Computed values

Crystal  Theory  Remark  Log10 of the forward rate constant in s⁻¹ (200 °C)  Log10 of the forward rate constant in s⁻¹ (300 °C)  Log10 of the forward rate constant in s⁻¹ (400 °C)  Log10 of the backward rate constant in s⁻¹ (300 °C, per site at unit coverages)
the reaction Al(CH3)2ClF* → Al(CH3)ClF* + CH3* on Al-terminated Al3Ti(110)  harmonic transition-state theory on optB88-vdW//rev-vdW-DF2  the same calculation in rev-vdW-DF2 missed its lab check on barriers  1.5  3.3  4.5  3.0